ScInGa$_2$O$_6$ [P-3m1, #164] by HSE06 -> calculated bandgap energy 3.81 eV
GeSb2S4, sheet by rev-vdW-DF2 (remark: doubtful) -> electron affinity (EA) 6.10 eV